r²SCAN + spin-orbit coupling predicts that In2HfI2Cl4 (C2/m) has a spin-orbit-induced spin splitting in the valence band of 0.00 meV, a valence-band spin-splitting strength αv of 0.00 eV Å, an energy separation of the spin-split conduction bands of 0.00 meV and a k-linear conduction-band spin-splitting coefficient of 0.00 eV Å. r²SCAN+rVV10 gives Rb3PbCe2S6 (C2/m) a magnetic moment per atom of 0.00 μB per atom. r2SCAN meta-GGA predicts that CrV4Se8 (F-43m) has a Fermi-level DOS projected onto Cr 3d orbitals (per eV per Cr atom) of 1.99, a Fermi-level DOS projected onto V 3d orbitals (per eV per V atom) of 1.17 and a Fermi-level DOS projected onto Se 4p orbitals (per eV per Se atom) of 0.20. r²SCAN shifted to the HSE06 gap gives Cs2Pd3(P2O7)2 (Cmc2_1) a long-wavelength refractive index of 1.71, a high-frequency dielectric constant of 2.91, a refractive index at 589 nm of 1.74, a double refraction at long wavelengths of 0.048, a birefringence value (Δn) at λ = 589 nm of 0.057 and a constringence of 25. r2SCAN meta-GGA gives Y3FeSi3 (C2/m) a Fermi-level DOS projected onto Y 4d orbitals (per eV per Y atom) of 0.65, a Fermi-level DOS projected onto Fe 3d orbitals (per eV per Fe atom) of 0.72 and a Fermi-level DOS projected onto Si 3p orbitals (per eV per Si atom) of 0.16. r²SCAN+U gives pyrochlore Hg2Co2SF6 an energy above the convex hull of 0.0 meV per atom, a crystallographic density Dx of 6.98 g/cc and a SOC-corrected formation energy of -1.829 eV per atom. r²SCAN+U gives PbNi6Mn2Te3O18 (P6_3/m) a formation energy of -1.42 eV per atom. r2SCAN meta-GGA gives Rh4IrAl5 (P4/mmm) a real relative permittivity (n² − k²) at 633 nm of 1.1 and an imaginary part of the relative permittivity at 633 nm of 14. r²SCAN+rVV10 predicts that C15H10MnO7 (C2/c) has an energy separation to the next valence band of the same spin of 0.12 eV. r2SCAN meta-GGA gives MnNi2Pt (P4/mmm) a reflectance trough wavelength of 670 nm and a minimum reflectance of the dip of 49 %. r2SCAN meta-GGA predicts that Ca4Mg3In (R-3m) has a ⟨q_Bader⟩(Ca) of 1.23 e, a ⟨q_Bader⟩(Mg) of -0.93 e and a ⟨q_Bader⟩(In) of -2.13 e. r2SCAN meta-GGA predicts that GaAl3O6 (P-1) has an elastic constant C45 of -0.1 GPa, an elastic constant C46 of -11.2 GPa and an elastic constant C56 of 0.0 GPa.